Calculated properties

formula	symmetry	theory	result
TiRh2Ga	P4/mmm	r²SCAN	volume 14.1 Å^3/atom
LiAuPtTi	No. 119	AM05	mean density of states in a window of roughly ±0.2 eV centred on EF 0.683 states/eV per atom; average band velocity magnitude at EF 4.832 10⁵ m/s